Simulation summary

Task: estimate the PBE result for HfZrW2Mo2 (Imm2) (+2.25% biaxial strain in the (001) plane).
Answer: density of states within about 0.2 eV of the Fermi level 0.500 states/eV per atom

Q: What does PBE give for Hf₂Ti₃Ni₃Ga (P6₃/mcm, hexagonal)?
A: The lattice constant a is 7.512 Å and the lattice constant c is 5.908 Å.